Computed values

chlorine substituting for oxygen in amorphous indium gallium zinc oxide (In:Ga:Zn = 1:3:2) (O site, original bond lengths Ga–O 1.79 Å, Zn–O 1.94 and 2.10 Å, In–O 2.41 Å) was studied in HISS (remark: a learned potential made the glass; not checked against measurements; one site in one model; the ion has left its site, so it's more like an interstitial near a neutral vacancy), where its transition level below conduction band (+1/-1) equals 0.55 eV.
Within DFT-r2SCAN, a V_O filled by two H in amorphous In-Ga-Zn-O, In:Ga:Zn = 3:2:1 (mean value over the sites) (remark: a learned potential made the glass; not checked against measurements; the RPA puts such levels lower in energy) is found to have a transition level below conduction band (+2/0) of -0.87 eV and a transition level below conduction band (+2/0, after any downhill hop at each charge) of -0.81 eV.